Computed values

Q: What does HSE06 give for N on As's site in Ga7AlAs8 (F-43m) (an ordered alloy, on the 16e site with 1 Al + 3 Ga neighbours at a mean 2.45 Å, with the pure elements as reservoirs) (remark: not checked against measurements)?
A: The midgap formation energy is 1.21 eV, the most stable charge state with the Fermi level at midgap is 0.00 e and the defect formation energy of the 0 charge state for E_F at the valence band edge is 1.21 eV.

Task: estimate the rev-vdW-DF2 with HSE06 band edges result for an Al-on-Mg substitution in ordered Mg0.125Zn0.875Se (F-43m) (ordered compound, μ_i set to the pure elements) (remark: not checked against measurements).
Answer: midgap formation energy 0.48 eV and most stable charge state with the Fermi level at midgap 1 e

Q: What does r2SCAN+rVV10 with HSE06 band edges give for Pt at an interstitial site in rhombohedral Bi2Te3 (R-3m) (atoms exchanged with reservoirs of the pure elements) (remark: a lower state may be missing; not checked against measurements)?
A: The midgap formation energy is 0.78 eV and the most stable charge state with the Fermi level at midgap is 0.00 e.

Q: What does r2SCAN with HSE06 band edges give for C on O's site in Aurivillius-phase SrBi2Ta2O9 (Cmc21) (on the 8b site with 1 Ta neighbours at a mean 1.89 Å, with the pure elements as reservoirs) (remark: an unsure finite-size correction; a lower state may be missing; not checked against measurements)?
A: The midgap formation energy is -0.34 eV and the most stable charge state with the Fermi level at midgap is 6 e.

Task: estimate the rev-vdW-DF2 with HSE06 band edges result for a P-on-As substitution in ordered AlSb0.125As0.875 (F-43m) (ordered alloy, 24g site, 4 Al nearest neighbours at a mean 2.47 Å, elemental reservoirs) (remark: not checked against measurements).
Answer: midgap formation energy -0.22 eV and most stable charge state with the Fermi level at midgap 0.00 e

Q: What does HSE06 give for a Zr-on-Ba substitution in rhombohedral BaTiO3 (atoms exchanged with reservoirs of the pure elements) (remark: a hybrid suits this metal reservoir poorly; not checked against measurements)?
A: The midgap formation energy is -1.21 eV, the most stable charge state with the Fermi level at midgap is 2 e and the defect formation energy of the +2 charge state for E_F at the valence band edge is -5.37 eV.

Q: What does r2SCAN+rVV10 with HSE06 band edges give for Mo at an interstitial site in ordered AlSb0.5As0.5 (P-4m2) (ordered compound, μ_i set to the pure elements) (remark: a lower state may be missing; not checked against measurements)?
A: The midgap formation energy is 2.36 eV and the most stable charge state with the Fermi level at midgap is 1 e.

Task: estimate the rev-vdW-DF2 with HSE06 band edges result for Ag at an interstitial site in zinc-blende ZnS (F-43m) (atoms exchanged with reservoirs of the pure elements) (remark: a lower state may be missing; not checked against measurements).
Answer: midgap formation energy 2.41 eV and most stable charge state with the Fermi level at midgap 1 e

Q: What does HSE06 give for a Sb-on-P substitution in ordered In0.5Al0.5P (P-4m2) (atoms exchanged with reservoirs of the pure elements) (remark: not checked against measurements)?
A: The midgap formation energy is 1.00 eV, the most stable charge state with the Fermi level at midgap is 0.00 e and the defect formation energy of the 0 charge state for E_F at the valence band edge is 1.00 eV.

Q: What does HSE06 give for an Y-on-In substitution in ordered In0.25Al0.75As (P-43m) (ordered compound, μ_i set to the pure elements) (remark: a hybrid suits this metal reservoir poorly; not checked against measurements)?
A: The midgap formation energy is -0.85 eV, the most stable charge state with the Fermi level at midgap is 0.00 e and the defect formation energy of the 0 charge state for E_F at the valence band edge is -0.85 eV.

Q: What does r2SCAN with HSE06 band edges give for Mo on Zn's site in MgZn3Se4 (P-43m) (an ordered alloy, with the pure elements as reservoirs) (remark: not checked against measurements)?
A: The midgap formation energy is 2.95 eV and the most stable charge state with the Fermi level at midgap is 1 e.

Task: estimate the HSE06 result for an Au-on-Li substitution in rhombohedral LiNbO3 (R3c) (atoms exchanged with reservoirs of the pure elements) (remark: not checked against measurements).
Answer: midgap formation energy 5.78 eV, most stable charge state with the Fermi level at midgap 0.00 e, defect formation energy of the +4 charge state for E_F at the valence band edge -2.86 eV, defect formation energy of the +2 charge state for E_F at the valence band edge 0.93 eV and defect formation energy of the 0 charge state for E_F at the valence band edge 5.78 eV

Task: estimate the r2SCAN+rVV10 with HSE06 band edges result for a Li-on-Al substitution in ordered AlSb0.75As0.25 (P-43m) (ordered compound, μ_i set to the pure elements) (remark: not checked against measurements).
Answer: midgap formation energy 0.93 eV and most stable charge state with the Fermi level at midgap -2 e

Task: estimate the HSE06 result for a P-on-Pb substitution in B1 PbSe (atoms exchanged with reservoirs of the pure elements) (remark: not checked against measurements).
Answer: midgap formation energy 2.02 eV, most stable charge state with the Fermi level at midgap 1 e and defect formation energy of the +1 charge state for E_F at the valence band edge 1.66 eV

Q: What does HSE06 give for a C-on-S substitution in ordered ZnSe0.25S0.75 (P-43m) (ordered compound, μ_i set to the pure elements) (remark: not checked against measurements)?
A: The midgap formation energy is 5.89 eV, the most stable charge state with the Fermi level at midgap is -1 e, the defect formation energy of the +3 charge state for E_F at the valence band edge is 5.35 eV, the defect formation energy of the +2 charge state for E_F at the valence band edge is 5.68 eV, the defect formation energy of the +1 charge state for E_F at the valence band edge is 6.06 eV and the defect formation energy of the 0 charge state for E_F at the valence band edge is 6.46 eV.

Task: estimate the r2SCAN with HSE06 band edges result for interstitial Ni in Al7BN8 (Cm) (an ordered alloy, with the pure elements as reservoirs) (remark: a lower state may be missing; not checked against measurements).
Answer: midgap formation energy 2.26 eV and most stable charge state with the Fermi level at midgap 0.00 e